Crystal, Functional, Remark, Segregation energy relative to the most stable site in bulk Rh (negative = favourable) [eV]
Cl diffusion along the Σ9 (114)[1-10] symmetric tilt grain boundary in fcc Rh, DFT-PBEsol, the same calculation in r2SCAN missed its lab check, -0.82